GGA-PBEsol gives AuPO4 [C2/c] a ΔE_f of -1.37 eV per atom. r²SCAN predicts that Al5AsSb4 [R3m] (at 1 GPa) (remark: without LO-TO splitting) has a top zone-centre optical mode of 367 cm-1.